DFT results

compound & symmetry & system & method & remark & formation energy [eV/atom] \\
\hline
KBi2NbO6 & R3 & - & HSE06 & doubtful: it includes the strain energy of another functional's geometry & -1.83 \\
tetragonal HfZr2Zn3 & I4/mmm, no. 139 & - & PET-OMAD-S (machine-learned potential) & - & -0.28 \\
Zr2GeAs3 & P-4m2 & - & HSE06 & - & -0.93 \\
Ti4N2O5 & I4cm & - & r²SCAN & - & -2.71 \\
trigonal Rh2Cu4Al9 & P-3m1, no. 164 & - & PBEsol & - & -0.46 \\
Pb7Si & P-4m2 & - & SevenNet-0 (machine-learned potential) & doubtful: it relaxed to a cell whose proportions differ from the given one's by over 8% & 0.35 \\
cubic double perovskite Sr2AlNbO6 & - & - & revTPSS & - & -2.99 \\
rhombohedral MgZn4SSe4 & R3m, no. 160 & - & PET-OMat-S (machine-learned potential) & - & -0.82 \\
monoclinic ZnTiP2O8 & C2/m, no. 12 & - & MACE-MPA-0 (machine-learned potential) & - & -2.47 \\
Y2Sb2Te3 & R-3m & - & r2SCAN+rVV10 & - & -0.32 \\
La2CoLiC & P4/mmm & - & MACE-MPA-0 (machine-learned potential) & - & -0.14 \\
tetragonal Ba2Zn7Cd & P-4m2, no. 115 & - & r²SCAN & - & -0.20 \\
tetragonal Mn4Co5 & I4/mmm, no. 139 & - & HSE06 & - & -0.17 \\
rhombohedral Ba6Ni5O15 & R32, no. 155 & - & PBEsol & - & -1.84 \\
rhombohedral Ge2SeTe & R3m, no. 160 & 55% unlike-species pairs, R3m ordering & rev-vdW-DF2 & - & -0.12 \\
Co5NiSe8 & F-43m & - & mBEEF & doubtful: it includes the strain energy of another functional's geometry & -0.30 \\
tetragonal Cs2SF2Br4 & I4/mmm, no. 139 & - & PBEsol & - & -1.39 \\
orthorhombic Ca3MgS4 & Cmmm, no. 65 & - & HSE06 & - & -2.08 \\
tetragonal SrLaRu2Si2 & P4mm, no. 99 & - & r²SCAN & - & -0.74 \\
orthorhombic Sc2TiGe & Cmcm, no. 63 & - & r²SCAN & - & -0.50 \\
tetragonal ScNbCoZn & P4mm, no. 99 & - & r²SCAN & - & -0.14 \\
Sr2AsF & R-3m & - & r²SCAN & - & -2.22 \\
orthorhombic CaPtAl2 & Cmcm, no. 63 & - & r²SCAN & doubtful: it includes the strain energy of another functional's geometry & -0.94 \\
trigonal Sn4Pb & P-3m1, no. 164 & - & r²SCAN & - & 0.19 \\